- glassy arsenic-selenium (40 at.% As and 60 at.% Se): r²SCAN+rVV10 (remark: a learned potential made the glass; this method failed its lab check; its conductivities tend to be low) Allen-Feldman thermal conductivity (100 K) 0.132 W/(m K), Allen-Feldman thermal conductivity (150 K) 0.141 W/(m K), Allen-Feldman thermal conductivity (200 K) 0.146 W/(m K), Allen-Feldman thermal conductivity (250 K) 0.148 W/(m K), Allen-Feldman thermal conductivity (400 K) 0.150 W/(m K), Allen-Feldman thermal conductivity (500 K) 0.151 W/(m K)